Calculations on gaseous HCNH (name: iminomethyl radical) with binary-encounter-Bethe (BEB) theory on G0W0 levels//ωB97X-D3(BJ) (remark: not checked against measurements) yield a total EI cross section (70 eV) of 4.51 Å², a total EI cross section (100 eV) of 4.44 Å², a total EI cross section (200 eV) of 3.59 Å², a total EI cross section (500 eV) of 2.13 Å² and a total EI cross section (1000 eV) of 1.30 Å².
Calculations on gaseous CuI2 (name: copper diiodide) with binary-encounter-Bethe (BEB) theory on G0W0 levels//ωB97X-D3(BJ) (remark: not checked against measurements) yield a total EI cross section (70 eV) of 13.6 Å², a total EI cross section (100 eV) of 12.9 Å², a total EI cross section (200 eV) of 10.3 Å², a total EI cross section (500 eV) of 6.29 Å² and a total EI cross section (1000 eV) of 3.93 Å².
Calculations on gaseous IrO2I (name: iododioxoiridium) with binary-encounter-Bethe (BEB) theory on G0W0 levels//ωB97X-D3(BJ) (remark: not checked against measurements) yield a total EI cross section (70 eV) of 13.0 Å², a total EI cross section (100 eV) of 12.7 Å², a total EI cross section (200 eV) of 10.3 Å², a total EI cross section (500 eV) of 6.17 Å² and a total EI cross section (1000 eV) of 3.77 Å².
With binary-encounter-Bethe (BEB) theory on G0W0 levels//ωB97X-D3(BJ), we obtain for gaseous SiH3(OPh) (name: (phenoxy)silane) (remark: not checked against measurements) a total EI cross section (70 eV) of 19.5 Å², a total EI cross section (100 eV) of 18.9 Å², a total EI cross section (200 eV) of 14.9 Å², a total EI cross section (500 eV) of 8.72 Å² and a total EI cross section (1000 eV) of 5.27 Å².
Calculations on gaseous Fe(C2H4)(CO)4 (name: tetracarbonyl(ethylene)iron) with binary-encounter-Bethe (BEB) theory on G0W0 levels//ωB97X-D3(BJ) (remark: not checked against measurements) yield a total EI cross section (70 eV) of 20.9 Å², a total EI cross section (100 eV) of 21.4 Å², a total EI cross section (200 eV) of 18.4 Å², a total EI cross section (500 eV) of 11.6 Å² and a total EI cross section (1000 eV) of 7.24 Å².
With binary-encounter-Bethe (BEB) theory on G0W0 levels//ωB97X-D3(BJ), we obtain for gaseous IrI(CO)2 (name: dicarbonyliodoiridium) (remark: not checked against measurements) a total EI cross section (70 eV) of 17.2 Å², a total EI cross section (100 eV) of 16.7 Å², a total EI cross section (200 eV) of 13.4 Å², a total EI cross section (500 eV) of 7.94 Å² and a total EI cross section (1000 eV) of 4.84 Å².
Calculations on gaseous Fe(OAc)2 (name: bis(acetato)iron) with binary-encounter-Bethe (BEB) theory on G0W0 levels//ωB97X-D3(BJ) (remark: not checked against measurements) yield a total EI cross section (70 eV) of 18.3 Å², a total EI cross section (100 eV) of 18.8 Å², a total EI cross section (200 eV) of 16.2 Å², a total EI cross section (500 eV) of 10.3 Å² and a total EI cross section (1000 eV) of 6.43 Å².
With binary-encounter-Bethe (BEB) theory on G0W0 levels//ωB97X-D3(BJ), we obtain for gaseous P(NEtMe)2(OH) (name: bis(ethylmethylamino)(hydroxy)phosphine) (remark: not checked against measurements) a total EI cross section (70 eV) of 28.5 Å², a total EI cross section (100 eV) of 27.7 Å², a total EI cross section (200 eV) of 22.0 Å², a total EI cross section (500 eV) of 12.9 Å² and a total EI cross section (1000 eV) of 7.79 Å².